{"compound": "rutile TiO2 with 2 Ti replaced by In and 1 oxygen vacancy in a supercell of 12 formula units", "system": "lowest-energy configuration found, zero stress, space group Pm", "method": "r2SCAN+rVV10", "remark": "not checked against measurements; the rutile cell can't hold a distortion that may lower it", "avg. bond distance for In [Å]": 2.145, "minimum bond length around In [Å]": 2.101, "effective number of nearest neighbors around In": 6, "maximum In displacement from the ideal position [Å]": 0.12, "avg. bond distance for Ti [Å]": 1.926, "minimum bond length around Ti [Å]": 1.744}